Within AM05, LuNbO4 (lutetium niobate) in P2/c, monoclinic is found to have a calculated band gap of 3.23 eV.

ScGaN2 in P3m1 was studied in PET-OMAD-S (machine-learned potential), where its cell volume per atom equals 12.8 A^3/atom.

Within r²SCAN, La4Al3FeO12 in Im-3m, cubic (biaxial ε∥ = +1.2%, (001) plane) is found to have a magnetization M of 0.25 μ_B/atom.

Within r²SCAN, Ir3Pd in Pm-3m, cubic is found to have a c44 of 177.3 GPa, a Poisson's ratio from the Hill-averaged bulk and shear moduli of 0.300, a polycrystalline P-wave velocity of 5.152 km s⁻¹, a polycrystalline shear wave velocity of 2.752 km s⁻¹ and a Debye temperature from elastic constants of 376.7 K.

Within PBE, Ba2Ag2PBi in P-6m2, hexagonal (biaxial ε∥ = +1.5%, (11-20) plane) (remark: doubtful) is found to have a N(E) within ~0.2 eV of EF of 0.105 states/eV per atom.

Within PBE, La2PbHfO6 in R-3, rhombohedral (at 6 GPa) is found to have a calculated lowest direct band-gap energy E_dir of 2.348 eV.

ordered ZnSe0.75Te0.25 in Cm, monoclinic (+2% [010] uniaxial strain) was studied in PBE, where its calculated band gap equals 0.85 eV.

HfV3O8 in P2/m, monoclinic was studied in PBEsol, where its N(E) within ~0.4 eV of EF equals 0.522 states/eV per atom, its degree of spin polarisation around EF equals 96.24 % and its largest on-site spin moment equals 1.073 μB.

YSbTeSe in R3m, rhombohedral (with the lattice vectors of YBiTeSe) was studied in PBEsol, where its nearest-neighbor distance averaged over all atoms equals 2.944 angstrom and its Sb-site bond length averaged over the 3 nearest neighbours equals 2.804 angstrom.

NdSn2Pb in P4/mmm was studied in LAK, where its magnetization M equals 0.92 μ_B/atom.

Within vdW-DF, HgGeN2 in P-6m2 is found to have a formation energy per atom of 1.00 eV/atom.

SiGe in Pmma (-2.4% uniaxial strain along [001]) was studied in PBEsol, where its cell volume per atom equals 21.2 A^3/atom.

BaAl2HfO6 in R32, rhombohedral was studied in PBEsol, where its mh* (harmonic average over directions) equals 1.044 m_e.

MgTiGeO5 in Amm2 (+3% biaxial strain in the (100) plane) was studied in PBEsol, where its d_max from Mg to its first coordination shell equals 2.239 angstrom and its strain along the (100) plane normal equals -1.962 %.

Within GFN1-xTB (tight binding), ordered Si0.5Sn0.5 in P6_3/mmc, hexagonal (remark: doubtful: it relaxed to a cell whose proportions differ from the given one's by over 8%) is found to have a B0 of 73 GPa.

Within PBE, Li2CdNb2O7 in I4/mmm, tetragonal is found to have a formation energy per atom of -2.26 eV/atom.

ordered Ga0.8Al0.2P in I-4m2, tetragonal was studied in MACE-MPA-0+D3(BJ) (machine-learned potential), where its cell volume per atom equals 20.2 A^3/atom.

Within HSE06@PBE, ZrGeO4 (zirconium germanate) in P-4m2, tetragonal is found to have a calculated lowest direct band-gap energy E_dir of 2.714 eV.

Within r²SCAN, a sheet of InTe (indium monotelluride) is found to have a CBM depth below vacuum of 3.77 eV.

Within r²SCAN, a sheet of SnGeBi4S8 (remark: doubtful: the gap is so narrow that the bands may be crossed or inverted) is found to have a calculated lowest direct band-gap energy E_dir of 0.298 eV.

KAsSiO in R3m, rhombohedral was studied in r²SCAN, where its mh* (harmonic average over directions) equals 1.081 m_e.

epsilon-LiV2O5 was studied in PBE+D3(BJ) (remark: doubtful: the gap is so narrow that the bands may be crossed or inverted), where its calculated band gap equals 0.10 eV.

Within PBE, NbMoRu6 in P4/mmm, tetragonal (biaxial ε∥ = +1%, (001) plane) is found to have a cell volume per atom of 14.6 A^3/atom.

Cd3Br4Cl2 in P-1 (-2.4% biaxial strain in the (100) plane) was studied in MACE-MPA-0+D3(BJ) (machine-learned potential), where its cell volume per atom equals 26.6 A^3/atom.

Within MS2, Ti2TaVSi4 in Pmmm, orthorhombic (remark: doubtful: it includes the strain energy of another functional's geometry) is found to have a formation energy per atom of -0.33 eV/atom.

Li3PS2Se2 in Fmm2 was studied in r²SCAN, where its min. optical phonon freq. at Γ (imag. as negative) equals 39.07 cm^-1.

Hf2Ni3Si4 in Cmce, orthorhombic (biaxial ε∥ = +2%, (001) plane) was studied in PBE, where its N(E) within ~0.4 eV of EF equals 0.423 states/eV per atom, its strain energy per atom equals 10.25 meV/atom and its mean in-plane stress (negative in compression) equals 5.830 GPa.

Within r2SCAN+D3(BJ), rock-salt tin arsenide in Fm-3m, cubic is found to have a N(E) within ~0.2 eV of EF of 0.297 states/eV per atom, a mean magnitude of the group velocity on the Fermi surface of 15.49 10⁵ m/s, a polycrystalline shear modulus in the Voigt-Reuss-Hill approximation of 41.16 GPa, a VRH-averaged elastic modulus E of 105.1 GPa, a c11 of 172.3 GPa and a c12 of 31.67 GPa.

ordered GeS1.25Se0.75 in Pm, monoclinic was studied in PBE+D3(BJ), where its D_calc equals 4.647 g/cm3, its nearest-neighbor distance averaged over all atoms equals 2.450 angstrom, its cell parameter a equals 6.029 angstrom, its length of lattice vector b equals 3.488 angstrom, its unit cell dimension c equals 11.69 angstrom and its β angle of the conventional unit cell equals 90.50 degrees.

Within PBE, CsInSeTe in Fmmm, orthorhombic is found to have a formation energy per atom of -0.82 eV/atom.

Within PBEsol, Hf2Zr3TiN6 in P3m1 is found to have a cell volume per atom of 11.3 A^3/atom.

Within r²SCAN, Co6PtNi in P-6m2, hexagonal (+1.6% [0001] uniaxial strain) is found to have a N(E) within ~0.2 eV of EF of 0.562 states/eV per atom, a degree of spin polarisation around EF of -53.60 % and a largest on-site spin moment of 1.907 μB.